formula & case & functional & remark & molecular adsorption energy (negative if bound) [eV] \\
\hline
clean TiN(100) surface & Mo(CO)6 adsorbed on a full inhibitor layer of benzotriazole (bound by benzotriazole → C6H4N3* + ½ H2; 5.0 per nm²), less one molecule per cell,, 1.78 nm² surface unit cell & rev-vdW-DF2//r²SCAN+rVV10 & not checked against measurements & -0.31 \\
amorphous HfO2 with 6.7 OH per nm² & HfCl4 adsorbed on a full inhibitor layer of benzoic acid (bound by PhCOOH + OH* → C7H5O2* + H2O; 5.0 per nm²), 1.19 nm² cell & r²SCAN+rVV10 & not checked against measurements; one patch of a glass that a learned potential made & -0.43 \\
wurtzite ZnO(0001) surface hydroxylated with 5.6 OH/nm² at bridging sites & bis(ethylcyclopentadienyl)ruthenium adsorbed on a full inhibitor layer of aniline (bound by aniline + OH* → C6H6N* + H2O; 4.9 per nm²), less one molecule per cell,, 1.44 nm² surface unit cell & HSE06-D3(BJ)//r²SCAN+rVV10 & not checked against measurements; the polar slab has an unscreened field & -0.76 \\
methyl-terminated amorphous SiO2 with residual OH (2.8 Si-CH3 and 1.4 OH per nm²), a model of SiOCH & trihydrido(trimethylamine)aluminium adsorbed on a full inhibitor layer of (dimethylamino)trimethylsilane (bound by SiMe3(NMe2) + H* → SiC3H9* + C2H7N; 0.7 per nm²), 1.45 nm² surface unit cell & optB88-vdW//r²SCAN+rVV10 & not checked against measurements; one patch of a glass that a learned potential made; the slab may have a lower form & -0.70 \\
bare copper(111) & bis(ethylcyclopentadienyl)ruthenium adsorbed on a full inhibitor layer of thiophene (bound by thiophene → C4H3S* + ½ H2; 4.7 per nm²), less one molecule per cell,, 1.48 nm² surface unit cell & optB88-vdW//r²SCAN+rVV10 & not checked against measurements & -1.11 \\
wurtzite CoO(0001) with 5.7 bridging OH per nm² (a model of cobalt's native oxide), carrying the product of Ru(tmm)(CO)3 → C7H5O3Ru* + H* (by C-H scission, and then H2O leaves to the gas, taking the surface's OH with it) & H2 adsorbed, 1.40 nm² surface unit cell & HSE06-D3(BJ)//r²SCAN+rVV10 & not checked against measurements; the precursor's own reaction is doubtful & -0.16 \\
bare ruthenium(0001) & H2O adsorbed on a full inhibitor layer of chlorotrimethylsilane (bound by SiMe3Cl → SiC3H8Cl* + ½ H2; 2.5 per nm²), 1.57 nm² surface unit cell & optB88-vdW//r²SCAN+rVV10 & r2SCAN+rVV10 missed its lab check on layers' densities and losses; includes a rearrangement of the surface; some of the layer's molecules broke further as it was packed & -0.50 \\
Mo(110) with a (2×1) overlayer of 0.5 ML O in threefold hollow sites & MoO2Cl2 adsorbed on a full inhibitor layer of (dimethylamino)trimethylsilane (bound by SiMe3(NMe2) → SiC3H9* + C2H6N*; 1.1 per nm²), less one molecule per cell,, 1.82 nm² surface unit cell & rev-vdW-DF2//r²SCAN+rVV10 & not checked against measurements & -2.23 \\
non-crystalline Al2O3 with 7.2 surface OH groups per square nanometer & bis(acetylacetonato)dioxomolybdenum adsorbed on a full inhibitor layer of acetylacetone (enol) (bound by Hacac + OH* → C5H7O2* + H2O; 3.6 per nm²), 1.11 nm² surface unit cell & HSE06-D3(BJ)//r²SCAN+rVV10 & not checked against measurements; crowded by its periodic images; one patch of a glass that a learned potential made; the slab has a lower form & -0.85 \\
bare W-terminated WC(0001) & tricarbonyl(trimethylenemethane)ruthenium adsorbed on a full inhibitor layer of (dimethylamino)trimethylsilane (bound by SiMe3(NMe2) → SiC4H12N* + CH3*; 1.1 per nm²), 0.88 nm² surface unit cell & r²SCAN+rVV10 & not checked against measurements & -3.58 \\
clean NiAl(110) surface & tetrakis(tert-butoxo)hafnium adsorbed, 0.92 nm² surface unit cell & RPBE//r²SCAN+rVV10 & not checked against measurements; crowded by its periodic images & 2.53 \\
amorphous MoO3 with 4.1 OH per nm² (a model of molybdenum's native oxide), carrying the product of Ru(dmbd)(CO)3 → Ru(dmbd)(CO)2* + CO & H2 adsorbed, 1.46 nm² surface unit cell & optB88-vdW//r²SCAN+rVV10 & not checked against measurements; one patch of a glass that a learned potential made; the precursor's own reaction is doubtful & 0.09 \\